Calculated properties

formula & space group & functional & surface formation energy [J m-2] \\
\hline
monoclinic Cd5 Cs4 Mg1 S6 Te2(100) surface & P21 & r2SCAN+rVV10 & 0.38 \\
tetragonal Ga2 Ti1 Zn1(100) surface & P4/mmm & r2SCAN meta-GGA & 1.45 \\